Computed values

With r²SCAN, we obtain for orthorhombic Ni₃ScSi₂ (Pmmn, orthorhombic) a calculated density of 5.89 g/cm^3, an energy relative to the most stable decomposition products of 19 meV per atom, a cohesive energy Ec of 5.30 eV atom⁻¹ and a Fermi-level density of states of 0.60 per eV per atom. With r²SCAN, we obtain for orthorhombic Cu₃PtSr₄ (Pmm2, orthorhombic) a calculated density of 5.51 g/cm^3, an energy relative to the most stable decomposition products of 33 meV per atom, a cohesive energy Ec of 3.35 eV atom⁻¹ and a Fermi-level density of states of 0.44 per eV per atom.